Computed values

MoWS<sub>3</sub>Se, 2D form, uniaxially strained in-plane by +0.8%, normal to a shortest lattice vector | GFN1-xTB (tight binding) | electron effective mass 0.52 m_e
AlGaZnO<sub>4</sub> (Imma), under biaxial strain of +2.4% in the (001) plane | GGA-PBE | electron effective mass 0.28 m_e
GaScY<sub>6</sub>N<sub>8</sub> (P2/m), under biaxial strain of +1.2% in the (001) plane | GGA-PBEsol (remark: doubtful: the gap is so narrow that the bands may be inverted) | electron effective mass 0.19 m_e
Al<sub>4</sub>AsPSb<sub>2</sub> (Fmm2) | PW91 (remark: doubtful) | electron effective mass 0.25 m_e